Computed values

compound & space group & theory & interband ε2 (0.5 eV) & interband ε2 (0.75 eV) & interband ε2 (1 eV) & interband ε2 (1.25 eV) & interband ε2 (1.5 eV) & interband ε2 (2 eV) \\
\hline
Sc$_2$Pd$_3$Zn$_4$ & C2/m & DFT-r2SCAN & 40 & 40 & 31 & 32 & 28 & 16 \\